Relaxed structures from a DFT study of an Al vacancy near the interface of pseudomorphic Al0.5Ga0.5N on GaN(0001)

They can include metastable forms and reference structures, such as a clean host or a free molecule. Learned potentials proposed many of the starting structures, and made any amorphous part.

A periodic cell (Al39Ga120N160, charge +4, net moment 1 μB), relaxed in r2SCAN:
319
Lattice="12.7344 0 0 0 11.0283 0 0 0 25.6158" pbc="T T T"
N 6.549 6.936 0.242
N 0.014 1.835 0.713
N 3.178 1.839 0.659
N 6.38 1.822 0.712
N 9.579 1.822 0.666
N 8.002 4.526 0.689
N 1.604 4.594 0.668
N 4.789 4.556 0.708
N 11.166 4.593 0.722
N 0.032 7.35 0.662
N 3.213 7.36 0.68
N 9.62 7.361 0.748
N 1.609 10.105 0.707
N 4.769 10.109 0.664
N 7.995 10.105 0.711
N 11.156 10.102 0.672
Ga 4.755 6.389 1.276
Ga 1.592 0.918 1.366
Ga 11.164 0.903 1.353
Ga 4.755 0.964 1.358
Ga 8.008 0.957 1.369
Ga 6.416 3.647 1.394
Ga 9.609 3.633 1.369
Ga 0.017 3.666 1.364
Ga 3.146 3.654 1.372
Ga 8.132 6.337 1.357
Ga 1.578 6.405 1.365
Ga 11.209 6.421 1.38
Ga 0.006 9.184 1.351
Ga 3.188 9.216 1.386
Ga 9.598 9.196 1.392
Ga 6.377 9.501 1.432
N 4.819 6.444 3.201
N 1.61 0.918 3.3
N 4.786 0.915 3.29
N 7.975 0.917 3.3
N 11.158 0.914 3.296
N 0.022 3.675 3.301
N 3.2 3.676 3.294
N 6.386 3.67 3.306
N 9.572 3.669 3.302
N 1.617 6.431 3.289
N 7.978 6.428 3.261
N 11.171 6.429 3.31
N 0.015 9.185 3.291
N 3.2 9.188 3.3
N 6.381 9.193 3.282
N 9.571 9.191 3.315
Ga 4.794 4.596 3.936
Ga 3.208 7.348 3.936
Ga 6.393 7.341 3.929
Ga 0.014 1.837 3.956
Ga 3.192 1.837 3.965
Ga 6.381 1.829 3.965
Ga 9.576 1.834 3.967
Ga 1.604 4.593 3.963
Ga 7.984 4.583 3.96
Ga 11.166 4.589 3.963
Ga 0.023 7.356 3.964
Ga 9.581 7.352 3.958
Ga 1.596 10.11 3.958
Ga 4.768 10.117 3.976
Ga 8.001 10.117 3.975
Ga 11.169 10.112 3.965
N 0.013 1.837 5.895
N 3.197 1.839 5.897
N 6.377 1.837 5.896
N 9.561 1.836 5.9
N 1.605 4.596 5.895
N 4.789 4.604 5.871
N 7.972 4.597 5.89
N 11.156 4.593 5.899
N 3.206 7.348 5.871
N 9.562 7.349 5.89
N 0.018 7.352 5.897
N 6.38 7.353 5.862
N 1.606 10.108 5.894
N 4.788 10.109 5.896
N 7.969 10.108 5.898
N 11.156 10.108 5.899
Ga 1.602 0.919 6.549
Ga 11.156 0.919 6.55
Ga 0.013 3.674 6.55
Ga 3.198 3.68 6.542
Ga 6.377 3.68 6.541
Ga 9.564 3.676 6.548
Ga 1.609 6.433 6.543
Ga 4.791 6.435 6.541
Ga 7.971 6.434 6.542
Ga 11.157 6.431 6.547
Ga 3.192 9.185 6.545
Ga 6.379 9.186 6.545
Ga 9.566 9.188 6.55
Ga 4.786 0.922 6.554
Ga 7.97 0.921 6.554
Ga 0.013 9.19 6.55
N 1.599 0.919 8.492
N 4.782 0.918 8.492
N 7.963 0.919 8.494
N 11.149 0.92 8.49
N 0.008 3.678 8.493
N 3.193 3.679 8.485
N 6.371 3.679 8.485
N 9.555 3.678 8.489
N 1.603 6.435 8.485
N 4.784 6.435 8.483
N 7.962 6.436 8.483
N 11.149 6.435 8.491
N 0.008 9.191 8.491
N 3.191 9.188 8.488
N 6.372 9.188 8.484
N 9.555 9.19 8.491
Ga 0.005 1.838 9.133
Ga 3.19 1.842 9.131
Ga 6.371 1.841 9.134
Ga 9.558 1.84 9.131
Ga 1.601 4.598 9.131
Ga 4.781 4.598 9.134
Ga 7.964 4.598 9.131
Ga 11.147 4.596 9.132
Ga 0.009 7.353 9.13
Ga 3.191 7.351 9.135
Ga 6.374 7.353 9.134
Ga 9.554 7.351 9.133
Ga 1.598 10.109 9.134
Ga 4.782 10.108 9.133
Ga 7.962 10.108 9.134
Ga 11.15 10.111 9.13
N 3.186 1.844 11.081
N 6.364 1.842 11.087
N 9.552 1.841 11.079
N 12.732 1.839 11.084
N 1.596 4.6 11.082
N 4.774 4.599 11.088
N 7.959 4.6 11.082
N 11.14 4.596 11.083
N 0.004 7.354 11.08
N 3.184 7.352 11.089
N 6.367 7.354 11.084
N 9.546 7.351 11.085
N 1.592 10.108 11.086
N 4.778 10.11 11.083
N 7.954 10.109 11.086
N 11.144 10.112 11.078
Ga 1.592 0.923 11.708
Ga 4.773 0.92 11.719
Ga 7.96 0.923 11.709
Ga 11.14 0.92 11.72
Ga 0 3.679 11.708
Ga 3.183 3.679 11.725
Ga 6.366 3.682 11.716
Ga 9.548 3.678 11.719
Ga 1.591 6.435 11.725
Ga 4.777 6.436 11.72
Ga 7.954 6.435 11.727
Ga 11.143 6.435 11.708
Ga 3.185 9.191 11.716
Ga 6.365 9.189 11.728
Ga 9.552 9.193 11.708
Ga 12.731 9.191 11.719
N 1.617 0.941 13.663
N 4.739 0.904 13.687
N 7.985 0.941 13.665
N 11.105 0.905 13.687
N 0.024 3.699 13.664
N 3.151 3.665 13.699
N 6.389 3.701 13.676
N 9.513 3.663 13.688
N 1.558 6.422 13.699
N 7.917 6.421 13.701
N 4.801 6.455 13.682
N 11.167 6.455 13.663
N 3.209 9.207 13.676
N 6.331 9.171 13.701
N 9.577 9.212 13.663
N 12.696 9.176 13.687
Al 3.177 1.84 14.255
Ga 6.363 1.84 14.266
Al 9.546 1.843 14.258
Ga 12.727 1.843 14.266
Al 1.583 4.598 14.257
Ga 4.771 4.604 14.287
Al 7.956 4.598 14.26
Ga 11.136 4.6 14.269
Ga 3.181 7.353 14.285
Al 6.358 7.354 14.281
Ga 9.547 7.358 14.267
Al 12.724 7.358 14.257
Ga 1.581 10.115 14.264
Al 4.77 10.115 14.258
Ga 7.959 10.114 14.267
Al 11.136 10.114 14.258
N 3.139 1.821 16.159
N 9.51 1.827 16.162
N 0.016 1.86 16.235
N 6.388 1.859 16.236
N 1.542 4.578 16.162
N 7.92 4.58 16.165
N 11.159 4.619 16.24
N 6.314 7.333 16.207
N 12.683 7.339 16.162
N 9.569 7.375 16.236
N 1.604 10.132 16.233
N 4.732 10.1 16.162
N 7.984 10.132 16.238
N 11.098 10.094 16.163
N 4.795 4.625 16.283
N 3.207 7.368 16.28
Al 1.577 0.926 16.779
Ga 4.758 0.926 16.78
Al 7.958 0.928 16.78
Ga 11.124 0.918 16.786
Ga 3.15 3.667 16.771
Al 6.375 3.676 16.779
Ga 9.537 3.675 16.792
Al 12.719 3.68 16.783
Ga 1.552 6.427 16.772
Al 4.766 6.44 16.833
Ga 7.957 6.427 16.78
Al 11.129 6.44 16.788
Al 3.171 9.213 16.77
Ga 6.353 9.209 16.775
Al 9.547 9.195 16.787
Ga 12.711 9.192 16.785
N 1.603 0.947 18.686
N 7.989 0.949 18.687
N 0.013 3.701 18.689
N 6.412 3.688 18.693
N 11.149 6.458 18.7
N 3.194 9.243 18.678
N 9.574 9.205 18.699
N 4.73 0.916 18.757
N 11.095 0.903 18.761
N 3.118 3.649 18.752
N 9.504 3.667 18.772
N 1.513 6.414 18.754
N 7.928 6.415 18.761
N 6.328 9.204 18.753
N 12.684 9.175 18.762
N 4.79 6.46 18.867
Ga 4.768 4.497 19.244
Ga 3.074 7.417 19.238
Al 3.154 1.826 19.304
Ga 6.372 1.828 19.307
Al 9.541 1.844 19.311
Ga 12.718 1.849 19.306
Al 1.557 4.591 19.305
Al 7.954 4.602 19.325
Ga 11.134 4.604 19.313
Al 6.427 7.408 19.26
Ga 9.545 7.359 19.328
Al 12.688 7.359 19.314
Ga 1.562 10.134 19.304
Al 4.755 10.128 19.294
Ga 7.973 10.134 19.3
Al 11.123 10.114 19.314
Al 4.743 6.44 21.14
N 3.13 1.825 21.212
N 9.505 1.83 21.216
N 1.541 4.581 21.214
N 12.663 7.335 21.223
N 6.332 7.371 21.199
N 4.714 10.101 21.198
N 11.087 10.088 21.221
N 0.014 1.864 21.283
N 6.387 1.859 21.289
N 4.792 4.599 21.278
N 7.903 4.601 21.251
N 11.159 4.62 21.292
N 3.167 7.387 21.268
N 9.526 7.36 21.337
N 1.602 10.133 21.284
N 7.986 10.138 21.277
Al 1.57 0.928 21.827
Ga 4.749 0.927 21.822
Al 7.961 0.93 21.832
Ga 11.124 0.918 21.835
Ga 3.147 3.673 21.809
Al 6.363 3.675 21.828
Ga 9.541 3.676 21.835
Al 12.718 3.68 21.842
Ga 1.544 6.428 21.808
Al 3.167 9.21 21.811
Ga 6.343 9.217 21.786
Al 9.538 9.197 21.847
Ga 12.704 9.192 21.833
Ga 7.882 6.444 21.864
Al 11.111 6.432 21.851
N 1.604 0.949 23.734
N 8.015 0.956 23.743
N 0.034 3.708 23.747
N 6.415 3.672 23.744
N 3.204 9.233 23.728
N 6.33 9.489 23.71
N 4.715 0.927 23.805
N 11.11 0.898 23.806
N 3.133 3.66 23.793
N 9.523 3.66 23.808
N 1.525 6.413 23.791
N 11.131 6.449 23.759
N 9.582 9.206 23.76
N 12.689 9.166 23.809
N 7.809 6.428 23.977
Al 3.136 1.813 24.382
Ga 6.388 1.771 24.38
Al 9.575 1.837 24.386
Ga 12.721 1.854 24.381
Al 7.977 4.484 24.437
Al 1.57 4.593 24.398
Ga 11.151 4.595 24.394
Ga 9.587 7.4 24.447
Al 12.669 7.357 24.387
Ga 8.018 10.143 24.384
Al 11.143 10.119 24.392
Ga 1.533 10.16 24.38
Al 4.716 10.159 24.394
Ga 4.787 4.238 24.473
Ga 2.862 7.548 24.459
N 6.584 6.747 24.604

A periodic cell (Al39Ga120N160, charge +2, net moment 1 μB), relaxed in r2SCAN:
319
Lattice="12.7344 0 0 0 11.0283 0 0 0 25.6158" pbc="T T T"
N 6.41 7.369 0.442
N 0.005 1.839 0.716
N 3.175 1.837 0.669
N 6.37 1.841 0.716
N 9.561 1.834 0.672
N 1.59 4.598 0.671
N 4.779 4.589 0.704
N 7.958 4.58 0.676
N 11.147 4.602 0.716
N 0.007 7.36 0.668
N 3.188 7.359 0.703
N 9.572 7.369 0.717
N 1.601 10.108 0.716
N 4.764 10.115 0.675
N 7.984 10.12 0.716
N 11.149 10.108 0.674
Ga 4.76 0.946 1.34
Ga 7.984 0.948 1.347
Ga 11.148 0.912 1.337
Ga 3.143 3.648 1.345
Ga -0.001 3.673 1.347
Ga 9.575 3.651 1.337
Ga 1.552 6.42 1.344
Ga 11.176 6.435 1.347
Ga 12.732 9.195 1.34
Ga 1.588 0.919 1.351
Ga 6.389 3.666 1.361
Ga 4.603 6.332 1.411
Ga 8.141 6.332 1.378
Ga 3.185 9.214 1.363
Ga 9.576 9.204 1.358
Ga 6.373 9.397 1.379
N 1.597 0.921 3.297
N 4.775 0.918 3.289
N 7.962 0.921 3.295
N 11.144 0.92 3.291
N 0.005 3.68 3.295
N 3.187 3.679 3.287
N 6.369 3.677 3.298
N 9.551 3.677 3.289
N 1.597 6.434 3.287
N 4.783 6.436 3.289
N 7.958 6.435 3.275
N 11.149 6.436 3.295
N 0.003 9.19 3.291
N 3.188 9.19 3.3
N 6.368 9.187 3.275
N 9.558 9.194 3.302
Ga 0.001 1.84 3.939
Ga 3.183 1.836 3.947
Ga 6.37 1.832 3.943
Ga 9.559 1.838 3.944
Ga 1.59 4.595 3.946
Ga 11.147 4.595 3.94
Ga 0.002 7.358 3.946
Ga 6.378 7.356 3.938
Ga 9.569 7.364 3.947
Ga 1.587 10.114 3.943
Ga 7.979 10.117 3.947
Ga 11.152 10.116 3.945
Ga 4.779 4.575 3.956
Ga 7.964 4.582 3.951
Ga 3.17 7.364 3.956
Ga 4.766 10.117 3.952
N 0.002 1.839 5.887
N 3.187 1.84 5.89
N 6.368 1.839 5.887
N 9.552 1.839 5.889
N 1.595 4.596 5.888
N 4.777 4.598 5.889
N 7.96 4.598 5.888
N 11.144 4.596 5.886
N 0.004 7.352 5.889
N 3.188 7.352 5.89
N 6.369 7.353 5.873
N 9.551 7.352 5.886
N 1.595 10.109 5.888
N 4.779 10.109 5.888
N 7.959 10.109 5.886
N 11.146 10.11 5.891
Ga 1.592 0.92 6.535
Ga 4.777 0.922 6.537
Ga 7.961 0.921 6.536
Ga 11.146 0.92 6.534
Ga 0.001 3.675 6.534
Ga 3.183 3.676 6.538
Ga 6.37 3.675 6.538
Ga 9.555 3.676 6.534
Ga 1.592 6.432 6.538
Ga 4.778 6.434 6.538
Ga 7.962 6.434 6.535
Ga 11.146 6.431 6.535
Ga 0.002 9.191 6.536
Ga 3.183 9.193 6.539
Ga 6.37 9.191 6.536
Ga 9.554 9.191 6.535
N 1.593 0.919 8.484
N 4.776 0.918 8.482
N 7.958 0.918 8.483
N 11.143 0.92 8.48
N 0.001 3.677 8.483
N 3.185 3.677 8.482
N 6.367 3.676 8.484
N 9.55 3.677 8.48
N 1.594 6.433 8.482
N 4.777 6.434 8.482
N 7.958 6.434 8.479
N 11.143 6.434 8.483
N 0.001 9.19 8.482
N 3.185 9.19 8.485
N 6.368 9.188 8.479
N 9.55 9.19 8.482
Ga -0.001 1.838 9.124
Ga 3.185 1.838 9.124
Ga 6.367 1.837 9.126
Ga 9.553 1.839 9.122
Ga 1.593 4.595 9.125
Ga 4.775 4.595 9.127
Ga 7.961 4.596 9.123
Ga 11.142 4.594 9.124
Ga 0.002 7.353 9.123
Ga 3.183 7.351 9.127
Ga 6.369 7.353 9.126
Ga 9.55 7.352 9.125
Ga 1.591 10.109 9.126
Ga 4.777 10.109 9.124
Ga 7.958 10.108 9.125
Ga 11.145 10.111 9.121
N 3.186 1.839 11.073
N 6.364 1.837 11.078
N 9.552 1.839 11.071
N 12.732 1.836 11.077
N 1.594 4.596 11.074
N 4.773 4.594 11.079
N 7.96 4.596 11.073
N 11.139 4.593 11.076
N 3.182 7.35 11.079
N 9.547 7.35 11.076
N 0.002 7.352 11.073
N 6.368 7.353 11.074
N 1.59 10.107 11.079
N 4.777 10.109 11.073
N 7.955 10.107 11.077
N 11.144 10.11 11.071
Ga 1.592 0.919 11.707
Ga 4.773 0.917 11.718
Ga 7.96 0.919 11.707
Ga 11.14 0.917 11.717
Ga 0 3.676 11.707
Ga 3.182 3.675 11.72
Ga 6.368 3.677 11.71
Ga 9.548 3.674 11.717
Ga 1.589 6.432 11.72
Ga 4.776 6.433 11.711
Ga 7.956 6.432 11.72
Ga 11.143 6.433 11.706
Ga 3.185 9.19 11.71
Ga 6.365 9.188 11.72
Ga 9.552 9.191 11.706
Ga 12.731 9.189 11.717
N 1.622 0.937 13.659
N 4.743 0.9 13.683
N 7.989 0.937 13.658
N 11.11 0.9 13.681
N 0.03 3.694 13.658
N 3.153 3.658 13.687
N 6.396 3.694 13.663
N 9.518 3.657 13.681
N 1.561 6.415 13.686
N 7.925 6.415 13.685
N 4.806 6.45 13.665
N 11.172 6.451 13.657
N 3.214 9.206 13.663
N 6.335 9.17 13.686
N 9.581 9.208 13.657
N 12.702 9.172 13.681
Ga -0.001 1.838 14.272
Al 3.183 1.836 14.261
Ga 6.368 1.837 14.273
Al 9.55 1.838 14.261
Al 1.589 4.594 14.261
Ga 4.776 4.596 14.279
Al 7.959 4.594 14.262
Ga 11.141 4.595 14.272
Ga 3.185 7.351 14.279
Al 6.366 7.351 14.268
Ga 9.551 7.353 14.272
Al 12.732 7.352 14.26
Ga 1.59 10.109 14.272
Al 4.775 10.109 14.262
Ga 7.96 10.11 14.273
Al 11.141 10.109 14.261
N 3.149 1.816 16.16
N 9.516 1.818 16.158
N 0.027 1.854 16.233
N 6.395 1.853 16.234
N 1.555 4.574 16.159
N 4.803 4.613 16.249
N 7.925 4.575 16.159
N 11.169 4.612 16.233
N 6.33 7.331 16.17
N 12.697 7.332 16.158
N 3.213 7.367 16.249
N 9.578 7.369 16.232
N 1.619 10.125 16.233
N 4.742 10.09 16.16
N 7.988 10.126 16.233
N 11.107 10.089 16.157
Al 1.591 0.92 16.791
Ga 4.767 0.914 16.797
Al 7.963 0.92 16.794
Ga 11.132 0.913 16.796
Ga 3.168 3.666 16.789
Al 6.375 3.674 16.79
Ga 9.542 3.67 16.798
Al 12.732 3.676 16.791
Ga 1.574 6.426 16.788
Al 4.78 6.436 16.805
Ga 7.955 6.426 16.795
Al 11.142 6.434 16.793
Al 3.185 9.198 16.788
Ga 6.361 9.19 16.795
Al 9.553 9.192 16.794
Ga 12.722 9.186 16.795
N 1.621 0.937 18.691
N 7.992 0.938 18.692
N 0.028 3.694 18.69
N 6.405 3.69 18.692
N 4.809 6.453 18.736
N 11.172 6.451 18.69
N 3.215 9.216 18.691
N 9.584 9.209 18.69
N 4.742 0.898 18.764
N 11.107 0.899 18.76
N 3.142 3.65 18.76
N 9.515 3.657 18.762
N 1.549 6.411 18.759
N 7.929 6.413 18.76
N 6.337 9.175 18.76
N 12.7 9.171 18.76
Ga 0 1.84 19.32
Al 3.174 1.824 19.319
Ga 6.377 1.832 19.325
Al 9.545 1.835 19.323
Al 1.576 4.587 19.316
Ga 4.779 4.562 19.279
Al 7.957 4.595 19.329
Ga 11.143 4.599 19.323
Ga 3.158 7.371 19.278
Al 6.392 7.367 19.31
Ga 9.557 7.358 19.329
Al 12.717 7.351 19.318
Ga 1.589 10.116 19.32
Al 4.775 10.106 19.327
Ga 7.97 10.114 19.33
Al 11.134 10.107 19.321
N 3.144 1.812 21.219
N 9.514 1.817 21.219
N 1.549 4.571 21.217
N 7.915 4.577 21.223
N 6.337 7.335 21.231
N 12.694 7.332 21.217
N 4.739 10.082 21.221
N 11.108 10.088 21.219
N 0.029 1.854 21.289
N 6.394 1.855 21.297
N 4.795 4.598 21.294
N 11.168 4.613 21.291
N 3.197 7.369 21.291
N 9.575 7.373 21.291
N 1.623 10.122 21.292
N 7.99 10.124 21.291
Al 4.77 6.43 21.534
Al 1.588 0.917 21.846
Ga 4.766 0.907 21.85
Ga 11.13 0.912 21.848
Ga 3.151 3.656 21.835
Al 6.381 3.675 21.846
Ga 1.557 6.417 21.834
Al 3.191 9.201 21.844
Ga 12.72 9.186 21.846
Al 7.965 0.918 21.854
Ga 9.537 3.67 21.852
Al 12.725 3.673 21.85
Ga 7.946 6.431 21.904
Al 11.135 6.436 21.853
Ga 6.362 9.182 21.903
Al 9.554 9.193 21.853
N 1.623 0.933 23.749
N 4.722 0.916 23.819
N 11.114 0.895 23.815
N 8.006 0.961 23.755
N 9.525 3.64 23.819
N 0.033 3.694 23.752
N 3.127 3.65 23.807
N 6.39 3.712 23.754
N 8.053 6.342 23.811
N 1.547 6.406 23.806
N 11.196 6.455 23.752
N 3.229 9.194 23.752
N 9.599 9.218 23.756
N 12.705 9.17 23.815
N 6.338 9.324 23.808
Al 3.164 1.819 24.385
Ga 6.375 1.817 24.372
Al 9.561 1.834 24.382
Ga 12.731 1.84 24.376
Ga 4.758 4.483 24.391
Al 1.57 4.588 24.388
Al 7.974 4.588 24.382
Ga 11.141 4.603 24.369
Ga 3.089 7.391 24.39
Ga 9.556 7.364 24.362
Al 12.714 7.36 24.383
Ga 1.581 10.117 24.379
Al 4.779 10.12 24.382
Ga 7.974 10.112 24.361
Al 11.143 10.11 24.386
N 6.273 7.29 24.874

A periodic cell (Al39Ga120N160, charge +1, net moment 2 μB), relaxed in r2SCAN:
319
Lattice="12.7344 0 0 0 11.0283 0 0 0 25.6158" pbc="T T T"
N 0.001 1.84 0.729
N 3.176 1.837 0.687
N 6.368 1.835 0.73
N 9.554 1.835 0.686
N 1.589 4.596 0.684
N 4.775 4.582 0.737
N 7.959 4.577 0.692
N 11.145 4.597 0.728
N 3.174 7.358 0.738
N 9.563 7.358 0.733
N 12.733 7.353 0.686
N 1.591 10.111 0.731
N 4.76 10.115 0.693
N 7.971 10.117 0.733
N 11.142 10.108 0.685
N 6.367 7.351 0.86
Ga 4.767 0.922 1.342
Ga 11.141 0.914 1.339
Ga 0.006 3.68 1.347
Ga 3.172 3.67 1.341
Ga 9.554 3.668 1.341
Ga 1.582 6.429 1.341
Ga 4.77 6.428 1.329
Ga 7.968 6.421 1.313
Ga 6.363 9.202 1.313
Ga 12.729 9.187 1.34
Ga 1.595 0.921 1.351
Ga 7.968 0.926 1.352
Ga 6.373 3.674 1.359
Ga 11.154 6.435 1.352
Ga 3.185 9.194 1.361
Ga 9.559 9.194 1.358
N 1.59 0.92 3.308
N 4.77 0.921 3.302
N 7.96 0.923 3.308
N 11.14 0.917 3.3
N 0 3.677 3.305
N 3.176 3.673 3.301
N 6.367 3.675 3.311
N 9.55 3.673 3.301
N 1.585 6.432 3.301
N 4.766 6.429 3.305
N 7.965 6.426 3.296
N 11.145 6.434 3.307
N 3.181 9.192 3.313
N 6.363 9.201 3.296
N 9.552 9.192 3.311
N 12.73 9.189 3.301
Ga 3.179 1.839 3.942
Ga 6.362 1.837 3.939
Ga 9.55 1.838 3.941
Ga 12.729 1.839 3.937
Ga 1.587 4.596 3.941
Ga 4.769 4.594 3.936
Ga 7.958 4.595 3.939
Ga 11.139 4.595 3.937
Ga 3.178 7.35 3.937
Ga 6.365 7.353 3.914
Ga 9.547 7.351 3.936
Ga 12.731 7.354 3.942
Ga 1.585 10.11 3.94
Ga 4.773 10.111 3.94
Ga 7.954 10.11 3.936
Ga 11.141 10.11 3.942
N 3.182 1.838 5.896
N 6.366 1.837 5.894
N 9.551 1.838 5.895
N 12.733 1.838 5.892
N 1.591 4.595 5.895
N 4.774 4.594 5.892
N 7.959 4.594 5.893
N 11.142 4.595 5.892
N -0.001 7.353 5.895
N 3.181 7.352 5.892
N 6.367 7.352 5.88
N 9.55 7.352 5.891
N 1.59 10.11 5.894
N 4.774 10.11 5.894
N 7.959 10.11 5.892
N 11.143 10.11 5.896
Ga 1.592 0.919 6.533
Ga 4.776 0.918 6.533
Ga 7.96 0.918 6.533
Ga 11.144 0.919 6.533
Ga 0 3.676 6.533
Ga 3.185 3.676 6.533
Ga 6.368 3.676 6.531
Ga 9.552 3.676 6.532
Ga 1.593 6.433 6.533
Ga 4.778 6.434 6.526
Ga 7.958 6.434 6.526
Ga 11.143 6.433 6.532
Ga 0.001 9.19 6.534
Ga 3.184 9.19 6.532
Ga 6.368 9.187 6.527
Ga 9.551 9.19 6.531
N 1.589 0.919 8.486
N 4.774 0.919 8.483
N 7.957 0.919 8.485
N 11.141 0.919 8.483
N 3.182 3.676 8.483
N 6.365 3.676 8.484
N 9.549 3.676 8.482
N 12.732 3.676 8.485
N 1.59 6.433 8.483
N 4.774 6.433 8.481
N 7.957 6.434 8.479
N 11.14 6.433 8.485
N 3.181 9.19 8.484
N 6.365 9.19 8.479
N 9.549 9.19 8.484
N 12.732 9.19 8.484
Ga 3.182 1.839 9.123
Ga 6.363 1.838 9.125
Ga 9.549 1.839 9.123
Ga 12.73 1.838 9.126
Ga 1.59 4.596 9.123
Ga 4.771 4.596 9.124
Ga 7.957 4.597 9.121
Ga 11.138 4.595 9.126
Ga 3.18 7.351 9.124
Ga 6.365 7.353 9.121
Ga 9.546 7.352 9.124
Ga 12.732 7.353 9.123
Ga 1.588 10.109 9.126
Ga 4.774 10.109 9.121
Ga 7.954 10.108 9.124
Ga 11.14 10.11 9.123
N 3.184 1.839 11.072
N 6.363 1.837 11.077
N 9.551 1.839 11.072
N 12.73 1.837 11.078
N 1.592 4.596 11.072
N 4.771 4.594 11.076
N 7.959 4.597 11.071
N 11.138 4.594 11.077
N 0 7.353 11.072
N 3.18 7.351 11.076
N 6.368 7.353 11.07
N 9.546 7.351 11.076
N 1.588 10.108 11.078
N 4.776 10.11 11.071
N 7.955 10.108 11.076
N 11.143 10.111 11.072
Ga 1.592 0.92 11.711
Ga 4.772 0.918 11.72
Ga 7.959 0.92 11.71
Ga 11.139 0.918 11.721
Ga 0 3.677 11.711
Ga 3.181 3.675 11.721
Ga 6.367 3.677 11.71
Ga 9.547 3.675 11.721
Ga 1.589 6.432 11.721
Ga 4.776 6.434 11.71
Ga 7.956 6.432 11.72
Ga 11.143 6.434 11.71
Ga 3.184 9.191 11.71
Ga 6.364 9.189 11.72
Ga 9.551 9.191 11.71
Ga 12.731 9.189 11.721
N 1.622 0.938 13.658
N 4.743 0.901 13.681
N 7.99 0.938 13.658
N 11.111 0.902 13.682
N 0.03 3.695 13.658
N 3.151 3.658 13.682
N 6.398 3.695 13.658
N 9.518 3.658 13.682
N 1.56 6.416 13.682
N 7.927 6.416 13.682
N 4.806 6.452 13.658
N 11.173 6.452 13.658
N 3.214 9.209 13.658
N 6.335 9.172 13.681
N 9.581 9.209 13.658
N 12.702 9.172 13.681
Ga 0 1.84 14.28
Al 3.183 1.838 14.266
Ga 6.367 1.839 14.278
Al 9.55 1.838 14.266
Al 1.591 4.595 14.267
Ga 4.775 4.596 14.279
Al 7.958 4.596 14.266
Ga 11.143 4.596 14.279
Al -0.001 7.353 14.266
Ga 3.184 7.353 14.279
Al 6.366 7.353 14.267
Ga 9.551 7.353 14.279
Ga 1.591 10.111 14.278
Al 4.775 10.11 14.266
Ga 7.959 10.11 14.279
Al 11.142 10.11 14.266
N 3.15 1.819 16.159
N 9.518 1.819 16.159
N 0.029 1.856 16.235
N 6.396 1.855 16.233
N 1.557 4.576 16.159
N 4.804 4.612 16.235
N 7.926 4.576 16.159
N 11.172 4.612 16.234
N 6.334 7.333 16.16
N 12.701 7.334 16.159
N 3.213 7.369 16.235
N 9.58 7.369 16.234
N 1.62 10.127 16.233
N 4.742 10.091 16.159
N 7.988 10.127 16.234
N 11.11 10.091 16.158
Al 1.595 0.922 16.801
Ga 4.767 0.915 16.804
Al 7.963 0.923 16.8
Ga 11.134 0.915 16.806
Al 0.004 3.679 16.802
Ga 3.174 3.671 16.804
Al 6.371 3.678 16.798
Ga 9.543 3.671 16.805
Ga 1.582 6.428 16.804
Al 4.779 6.436 16.801
Ga 7.951 6.428 16.804
Al 11.147 6.436 16.8
Al 3.186 9.194 16.797
Ga 6.359 9.186 16.804
Al 9.556 9.194 16.798
Ga 12.726 9.186 16.805
N 1.625 0.94 18.695
N 7.994 0.941 18.692
N 0.034 3.698 18.696
N 6.402 3.693 18.69
N 4.811 6.454 18.696
N 11.178 6.453 18.693
N 3.216 9.213 18.689
N 9.588 9.212 18.689
N 4.742 0.902 18.763
N 11.111 0.901 18.764
N 3.149 3.657 18.762
N 9.52 3.658 18.763
N 1.558 6.414 18.762
N 7.927 6.415 18.764
N 6.335 9.172 18.764
N 12.702 9.172 18.764
Ga 0.007 1.844 19.333
Al 3.178 1.836 19.332
Ga 6.374 1.841 19.334
Al 9.546 1.836 19.332
Al 1.587 4.594 19.333
Ga 4.783 4.594 19.325
Al 7.954 4.589 19.328
Ga 11.149 4.6 19.334
Ga 3.187 7.36 19.324
Al 6.364 7.351 19.326
Ga 9.561 7.359 19.327
Al 12.73 7.35 19.331
Ga 1.598 10.115 19.332
Al 4.768 10.108 19.327
Ga 7.97 10.116 19.327
Al 11.139 10.108 19.331
N 3.147 1.818 21.226
N 9.516 1.817 21.225
N 1.558 4.577 21.228
N 7.92 4.569 21.218
N 6.336 7.333 21.232
N 12.7 7.333 21.225
N 4.734 10.088 21.218
N 11.11 10.091 21.225
N 0.031 1.859 21.297
N 6.397 1.851 21.299
N 4.81 4.607 21.284
N 11.172 4.615 21.298
N 3.212 7.376 21.284
N 9.586 7.376 21.286
N 1.622 10.129 21.297
N 7.997 10.127 21.286
Al 4.781 6.436 21.83
Ga 7.947 6.431 21.846
Ga 6.36 9.18 21.846
Al 1.595 0.923 21.862
Ga 4.763 0.91 21.861
Al 7.965 0.919 21.862
Ga 11.134 0.915 21.86
Al 0.004 3.682 21.864
Ga 3.176 3.672 21.861
Al 6.372 3.675 21.861
Ga 9.54 3.671 21.861
Ga 1.585 6.432 21.861
Al 11.146 6.438 21.862
Al 3.187 9.194 21.86
Al 9.557 9.194 21.857
Ga 12.726 9.185 21.859
N 4.595 6.328 23.695
N 1.621 0.939 23.762
N 4.724 0.915 23.826
N 11.115 0.897 23.825
N 8.006 0.952 23.762
N 3.138 3.646 23.825
N 9.53 3.639 23.826
N 0.035 3.699 23.763
N 6.401 3.683 23.763
N 8.154 6.28 23.753
N 1.544 6.417 23.825
N 11.194 6.456 23.761
N 3.206 9.216 23.762
N 9.597 9.217 23.76
N 12.699 9.171 23.825
N 6.332 9.436 23.753
Ga 0.003 1.845 24.386
Al 3.166 1.839 24.399
Ga 6.369 1.826 24.387
Al 9.561 1.831 24.399
Al 7.956 4.539 24.417
Al 1.588 4.598 24.394
Ga 4.785 4.561 24.409
Ga 11.147 4.601 24.384
Ga 3.163 7.378 24.41
Ga 9.584 7.378 24.403
Al 12.732 7.356 24.398
Ga 1.585 10.117 24.388
Al 4.725 10.131 24.418
Ga 8 10.124 24.403
Al 11.148 10.111 24.396
